DFT results

In-site-doped InAs (F-43m) with 2.8×10²⁰ Si atoms per cm³ (1.56% of that sublattice), periodic dopant array, charge state q = 0, cell fixed to the undoped r2SCAN+rVV10 lattice, no SOC by TASK on r²SCAN geometries (remark: not checked against measurements; the sampled k-points may miss some valleys) => E_F − E_C (undoped host with the same number of electrons in jellium) 1.133 eV
InGaZnO4 (space group R3m) doped with 3.1×10²¹ cm⁻³ F on 6.25% of the O sites, crystal with Ga and Zn in separate layers, periodic array of neutral dopants, site beside 1 Ga and 3 Zn, at the undoped r2SCAN lattice, site symmetry 3m, no spin-orbit coupling by TASK on r²SCAN geometries (remark: not checked against measurements; another form is close in energy, and other methods may prefer it) => E_F − E_C (undoped host with the same number of electrons in jellium) 1.933 eV
Te-substituted 3C-SiC (F-43m) at a doping level of 1.5×10²¹ atoms/cm³ (3.12% of C lattice positions), periodic dopants in charge state q = 0, undoped lattice parameters from r2SCAN, w/o SOC by HSE06 on r²SCAN geometries (remark: not checked against measurements) => E_F − E_C (undoped host with the same number of electrons in jellium) 1.010 eV
InGaZnO4 (space group R3m) doped with 3.1×10²¹ cm⁻³ H on 6.25% of the O sites, crystal with Ga and Zn in separate layers, periodic array of neutral dopants, site beside 1 Ga and 3 Zn, at the undoped r2SCAN lattice, no spin-orbit coupling by HSE06 on r²SCAN geometries (remark: not checked against measurements) => E_F − E_C (undoped host with the same number of electrons in jellium) 2.116 eV
Si3Ge (P-4m2) with Sb on 12.5% of the Ge sites (1.5×10²¹ cm⁻³), ordered alloy, periodic array of neutral dopants, at the undoped r2SCAN lattice, no spin-orbit coupling by r2SCAN (remark: not checked against measurements) => Fermi energy measured from the bottom of the conduction band for rigid filling of the undoped host bands with as many electrons 0.539 eV, density of states at E_F with the host bands unperturbed and E_F shifted to give the same electron concentration 7e+21 per eV per cm³
InGaZnO4 (space group R3m) doped with 1.4×10²¹ cm⁻³ Al on 11.1% of the Zn sites, layered Ga/Zn ordering, periodically repeated neutral impurities, r2SCAN lattice of the pure host crystal, spin-orbit coupling not included by HSE06 on r²SCAN geometries (remark: not checked against measurements) => E_F − E_C (undoped host with the same number of electrons in jellium) 1.374 eV
c-Ge (Fd-3m) containing 1.4×10²¹ Te atoms per cm³ on lattice sites (3.12 at.%), neutral dopants arranged periodically, fixed undoped r2SCAN cell, without spin-orbit interaction, E_c evaluated at L by r2SCAN (remark: not checked against measurements; the sampled k-points may miss some valleys) => height of the Fermi level above the conduction band bottom 0.580 eV
As-doped SnO2 (P42/mnm, 6.25% of Sn sites substituted, 1.7×10²¹ cm⁻³), periodic dopants in charge state q = 0, undoped lattice parameters from r2SCAN, w/o SOC by r2SCAN (remark: not checked against measurements; the Fermi level is uncertain) => height of the Fermi level above the conduction band bottom 1.397 eV
GaN:Te (P63mc, [Te] = 1.2×10²¹ cm⁻³, 2.78% of N sites), periodic dopants in charge state q = 0, undoped lattice parameters from r2SCAN, w/o SOC by LAK on r²SCAN geometries (remark: not checked against measurements) => E_F − E_C (undoped host with the same number of electrons in jellium) 1.304 eV
Sb-doped SnO2 (P42/mnm, 6.25% of Sn sites substituted, 1.7×10²¹ cm⁻³), periodic dopants in charge state q = 0, undoped lattice parameters from r2SCAN, w/o SOC by HSE06 on r²SCAN geometries (remark: not checked against measurements) => E_F − E_C (undoped host with the same number of electrons in jellium) 1.672 eV
InGaZnO4 (space group R3m) doped with 1.4×10²¹ cm⁻³ Nb on 11.1% of the Zn sites, layered Ga/Zn ordering, periodically repeated neutral impurities, r2SCAN lattice of the pure host crystal, spin-orbit coupling not included by LAK on r²SCAN geometries (remark: not checked against measurements) => Fermi energy measured from the bottom of the conduction band for rigid filling of the undoped host bands with as many electrons 1.309 eV, density of states at E_F with the host bands unperturbed and E_F shifted to give the same electron concentration 2.1e+21 per eV per cm³
InGaZnO4 (space group R3m) doped with 1.4×10²¹ cm⁻³ Ce on 11.1% of the Ga sites, layered Ga/Zn ordering, periodically repeated neutral impurities, r2SCAN lattice of the pure host crystal, spin-orbit coupling not included by r2SCAN (remark: not checked against measurements; dopant states pin the Fermi level, so the carrier count is an estimate) => Fermi energy measured from the bottom of the conduction band for rigid filling of the undoped host bands with as many electrons 0.660 eV, density of states at E_F with the host bands unperturbed and E_F shifted to give the same electron concentration 9.7e+20 per eV per cm³
ZnO:H (P63mc, [H] = 2.6×10²¹ cm⁻³, 6.25% of O sites), neutral dopants in a periodic supercell, lattice constants fixed at the undoped r2SCAN values, 3m site symmetry, without SOC by TASK on r²SCAN geometries (remark: not checked against measurements; another form is close in energy, and other methods may prefer it; the Fermi level is uncertain) => height of the Fermi level above the conduction band bottom 1.054 eV
P-site-doped InP (F-43m) with 6.1×10²⁰ Se atoms per cm³ (3.12% of that sublattice), periodic dopant array, charge state q = 0, cell fixed to the undoped r2SCAN+rVV10 lattice, no SOC by TASK on r²SCAN geometries (remark: not checked against measurements; the sampled k-points may miss some valleys) => height of the Fermi level above the conduction band bottom 0.765 eV
InGaZnO4 (R3m) with Ti on 4% of the Ga sites (4.9×10²⁰ cm⁻³), crystal with Ga and Zn in separate layers, periodic array of neutral dopants, at the undoped r2SCAN lattice, no spin-orbit coupling by r2SCAN (remark: not checked against measurements) => E_F − E_C (undoped host with the same number of electrons in jellium) 0.789 eV
P-substituted 3C-SiC (F-43m) at a doping level of 1.5×10²¹ atoms/cm³ (3.12% of Si lattice positions), periodic dopants in charge state q = 0, undoped lattice parameters from r2SCAN, w/o SOC by LAK on r²SCAN geometries (remark: not checked against measurements) => E_F − E_C (undoped host with the same number of electrons in jellium) 0.631 eV
heavily tungsten-doped β-Ga2O3 (C2/m) with dopants occupying 8.33% of the gallium sites (3.2×10²¹ atoms/cm³), neutral impurity under periodic boundary conditions, site surrounded by 6 O, site-symmetry group m (C_s), cell held at the undoped r2SCAN lattice, without spin-orbit coupling by r2SCAN (remark: not checked against measurements; dopant states pin the Fermi level, so the carrier count is an estimate) => Fermi energy measured from the bottom of the conduction band for rigid filling of the undoped host bands with as many electrons 0.375 eV, density of states at E_F with the host bands unperturbed and E_F shifted to give the same electron concentration 7e+20 per eV per cm³
InGaZnO4 (R3m) with Hf on 11.1% of the In sites (1.4×10²¹ cm⁻³), crystal with Ga and Zn in separate layers, periodic array of neutral dopants, at the undoped r2SCAN lattice, site symmetry m, no spin-orbit coupling by TASK on r²SCAN geometries (remark: not checked against measurements; another form is close in energy, and other methods may prefer it) => height of the Fermi level above the conduction band bottom 1.210 eV
Ge (Fd-3m) with As on 3.12% of the Ge sites (1.4×10²¹ cm⁻³), periodic array of neutral dopants, at the undoped r2SCAN lattice, no spin-orbit coupling, conduction band edge taken at L by r2SCAN (remark: not checked against measurements; the sampled k-points may miss some valleys) => E_F − E_C (undoped host with the same number of electrons in jellium) 0.523 eV
heavily As-doped 4H-SiC (P6_3mc) with 2.78% substitution on the C sublattice (1.3×10²¹ cm⁻³), ordered neutral h-site dopants, 4 Si neighbors, undoped-host lattice (r2SCAN), site sym. 3m, w/o SOC by r2SCAN (remark: not checked against measurements; another form is close in energy, and other methods may prefer it) => Fermi energy measured from the bottom of the conduction band for rigid filling of the undoped host bands with as many electrons 0.378 eV, density of states at E_F with the host bands unperturbed and E_F shifted to give the same electron concentration 7.7e+21 per eV per cm³